Computed values

According to DFT (r2SCAN), CdScInO₄ [#74] (remark: doubtful) has a hole conductivity effective mass (directional harmonic mean) of 2.568 m₀.